We ran HSE06 on r2SCAN geometries (VASP) on Zn replacing Ga at the coherent twin interface with (111) twin plane in GaP (F-43m) (rotation twin, charge state -1, relative to the same bulk site on the lower-energy side of the polar boundary) (remark: not checked against measurements; uncertain by about 0.005 eV from the potential step across the fault) and found that its segregation energy E_seg (negative if favourable) in locally hexagonal stacking, 1.2 Å from the fault centre on the anion-face side is -0.003 eV, its E_seg (cubic stacking, 2.0 Å from the fault midplane toward the cation face) is 0.008 eV and its E_seg (cubic stacking, 5.1 Å from the fault midplane toward the cation face) is 0.001 eV. We ran r2SCAN meta-GGA on an O atom (bonded to 2 In and 2 Zn; 3.01 Å from the defect) at an O vacancy holding two H (charge 0; as two H on metals; the missing O was bonded to 1 In, 1 Ga and 1 Zn; nearest metals Zn at 1.9 Å, Ga at 1.9 Å, In at 2.3 Å, Zn at 3.4 Å and Zn at 3.5 Å) in amorphous In-Ga-Zn oxide (In:Ga:Zn = 5:1:6) (remark: such values missed their lab check; a learned potential made the glass) and found that its ¹⁷O NMR quadrupolar coupling parameter C_Q is 3.11 MHz and its quadrupole asymmetry parameter η is 0.69. When the reaction 3 RhF6(g) + 17/2 SiH4(g) → Rh3Si4(s) + 9/2 SiF4(g) + 17 H2(g) is calculated with ωB97M-V with measured sublimation enthalpies and rev-vdW-DF2's formation energy of the solid (remark: this method missed its lab check), the ΔH_rxn(298 K) is -61.27 eV. When a Ru atom (bonded to 7 C, and to 3 Ru of the surface) of intact adsorbed tricarbonyl(2,3-dimethylbutadiene)ruthenium on Ru(0001) surface with a 1/4 ML p(2×2) oxygen adlayer in hcp hollow sites (adsorbed at a surface density of 0.99 × 10¹⁴ per cm²) is calculated with r2SCAN ΔSCF on r2SCAN+rVV10 geometries (remark: its lab check passed, but had no case like this; at best metastable, as a reacted form is lower; less sure for a transition metal in a compound), the Ru 3d5/2 core-electron binding energy (CEBE) from E_F on a scale anchored to one measured line is 280.73 eV, the Ru 3d5/2 BE shift from the substrate signal is 0.73 eV, the Ru 3d5/2 XPS shift due to initial-state effects, measured from the substrate's own peak is 0.22 eV and the final-state component of the Ru 3d5/2 CLS (referenced to the substrate line) is 0.51 eV. When the CH2CHCHCO* + O* → CHCHCHCO* + OH* step on the (111) surface of Rh is calculated with r2SCAN+rVV10//rev-vdW-DF2 (remark: the same calculation in rev-vdW-DF2 missed its lab check; the slab's lower magnetic state isn't used), the ΔE‡ from the separately adsorbed reactants is 1.67 eV. When a near-interface Ga dangling bond with three N back-bonds at Si3N4 on both polar faces of Al0.25Ga0.75N (0.6 Å into the Al0.25Ga0.75N from interface 1, the metal face, (0001), of Al0.25Ga0.75N against Si3N4, total charge 0, reaction: among the atoms of Ga• + HF, a step that breaks Al-H and N-H and forms H-H) is calculated with HISS + transition-state theory with a kT/h prefactor (remark: one path at one site in one model; a more direct path may be much lower; a carrier stays in the bands, so the reacting atoms have another charge; not checked against measurements), the log₁₀ of the forward reaction rate (s⁻¹) including zero-point energy at 125 °C is 0.8 and the log₁₀ of the forward reaction rate (s⁻¹) including zero-point energy at 400 °C is 6.0. We ran rev-vdW-DF2 with HSE06 band edges on Ni at an interstitial site in bixbyite In2O3 (chemical potentials referenced to the elemental phases) (remark: a lower state may be missing; not checked against measurements) and found that its formation energy with the Fermi level at midgap is 0.52 eV and its stable charge state q at midgap E_F is 2 e. We ran LAK on r2SCAN geometries on an O atom (bonded to 3 In and 1 Zn; 3.24 Å from the defect) at an O vacancy holding one H (charge +1; as H on metal; the missing O was bonded to 3 In and 1 Zn; nearest metals Zn at 1.8 Å, In at 2.2 Å, In at 2.3 Å, In at 2.5 Å and In at 3.6 Å) in amorphous In-Ga-Zn oxide (In:Ga:Zn = 5:1:3) (remark: such values missed their lab check; a learned potential made the glass) and found that its ¹⁷O NMR quadrupolar coupling parameter C_Q is -2.39 MHz.